Compound	Case	Functional	Remark	Result
gaseous TiCpBr2	name: dibromo(cyclopentadienyl)titanium	G0W0@ωB97X-D3(BJ)//ωB97X-D3(BJ)	not checked against measurements	negative of the energy of occupied level 13 relative to vacuum, counted from the highest, degenerate levels grouped 18.4 eV; negative of the energy of occupied level 14 relative to vacuum, counted from the highest, degenerate levels grouped 18.9 eV; negative of the energy of occupied level 15 relative to vacuum, counted from the highest, degenerate levels grouped 23.2 eV; negative of the energy of occupied level 16 relative to vacuum, counted from the highest, degenerate levels grouped 23.4 eV; negative of the energy of occupied level 17 relative to vacuum, counted from the highest, degenerate levels grouped 27.9 eV
gaseous Ru(allyl)2	name: bis(allyl)ruthenium	G0W0@ωB97X-D3(BJ)//ωB97X-D3(BJ)	not checked against measurements; a ground state's spin is unsure	negative of the energy of occupied level 13 relative to vacuum, counted from the highest, degenerate levels grouped 18.4 eV; negative of the energy of occupied level 14 relative to vacuum, counted from the highest, degenerate levels grouped 21.4 eV; negative of the energy of occupied level 15 relative to vacuum, counted from the highest, degenerate levels grouped 24.8 eV